DFT results

| formula | symmetry | functional | remark | result |
|---|---|---|---|---|
| lanthanum zirconium silicide LaZr$_2$Si | P4$_2$/n, tetragonal | r²SCAN | the magnetic order is undecided | largest atomic magnetic moment 0.14 μB; J$_s$ 0.04 T; magnitude of the spin polarisation P at the Fermi energy 13 %; energy change from FM to the most stable non-FM ordering 2 meV per magnetic atom |
| rubidium copper zirconium sulfide RbCuZrS$_3$ | P2$_1$/m, monoclinic | r²SCAN | - | shear modulus of elasticity 24 GPa; elastic modulus (E) 61 GPa |
| HgMo4S8 | Cmc21 | HSE | - | computed E$_g$ 1.1 eV |
| intermetallic Ti$_4$Pt$_{15}$Bi | R-3m, rhombohedral | r²SCAN | - | mean atomic volume 16 Å^3/atom |